DFT results

[r²SCAN+rVV10] bare β-Si3N4 (0001) surface, surface N atom (bonded to 2 Si, and to C of the adsorbate; 0.2 Å below the adsorbate-free surface's top heavy atom; one of 3 alike) beside intact adsorbed W(CO)6, coverage 0.67 per nm² (remark: the surface is metastable, as it has a lower form): shortest N–Si bond length = 1.75 Å, largest bonded N–Si distance = 1.81 Å, substrate–adsorbate bond distance d(N–C) = 1.40 Å
[r²SCAN on HSE06 geometries] monoclinic ZrO2, Si substituting for Zr adjacent to N substituting for O, charge +2, spin 1/2, on the O site with 3 Zr at a mean 2.09 Å, about C1 symmetry, nucleus: Zr with 6 O at 2.05 to 2.28 Å and 1 N at 2.24 Å, 2.24 Å from the atom with the most spin (remark: the isotropic part lacks core polarization; in a test radical the isotropic part was over 25% off the all-electron value): ⁹¹Zr anisotropic hyperfine coupling constant b (A∥ = a + 2b) = 0.68 MHz
[rev-vdW-DF2//r²SCAN+rVV10] AlN(0001), θ(F) = 0.75 ML with respect to top Al, etch step *AlF2 + *N + HF(g) + H2O(g) → *AlF2-F + *N-H + H2O(g) (HF splitting its H-F bond over AlF2 and N, with H2O as the proton's relay), 1.00 nm² cell (remark: not checked against measurements; the polar slab has an unscreened field): E_coads (both molecules before reaction, negative when bound) = -3.69 eV
[one-shot HSE06 on r²SCAN+rVV10 orbitals and geometries] free-standing Hf0.5Zr0.5O2 slab (parent phase: antipolar orthorhombic Pbca, orientation: (210), cation layers: 8), indexed on a 10.0 × 5.2 × 5.1 Å cell, Hf and Zr in alternate planes, with 3 H2O taken up on each face per 73 Å² cell (remark: not checked against measurements): E_form from bulk monoclinic P21/c and free molecular H2O at 0 K = 183.5 meV per cation, relative energy of the parent bulk polymorph, referenced to bulk monoclinic P21/c = 55.1 meV per cation